DFT results

Co1 Ni2 Pb1 in P4/mmm, No. 123 by SevenNet-l3i5 (machine-learned potential) -> volume per atom 13.7 A^3/atom
Fe1 Hg1 Pt6 in P4/mmm, No. 123 by SevenNet-l3i5 (machine-learned potential) -> heat of formation -0.06 eV/atom
B2 Ba1 Ge1 O6 in R-3, No. 148 by DFT-PBEsol -> heat of formation -2.48 eV/atom
C2 Pb1 Sn1 Ti4 in P2/m, No. 10 by MACE-MPA-0 (machine-learned potential) -> volume per atom 15.6 A^3/atom